Task: estimate the r²SCAN result for FeNiGe (P63/mmc).
Answer: bulk modulus K 170 GPa

Task: estimate the r2SCAN+D4 result for S₆Cl₂ (C2, no. 5).
Answer: net magnetization 0.00 Bohr magnetons per atom

Q: What does r2SCAN+rVV10 give for PtBaCl₆ (P1̄, no. 2) (spin-unpolarized)?
A: The crystallographic density D_x is 4.27 g cm⁻³ and the cohesive energy of the solid is 3.57 eV per atom.

Task: estimate the PBE0 result for CrFeF₆ (R3̄, no. 148).
Answer: formation energy -2.87 eV per atom